{"formula": "Ba3MgSi2", "sg": "#72", "xc": "DFT-r2SCAN", "calculated smallest valence-to-conduction band separation at the same k-point [eV]": 0.25}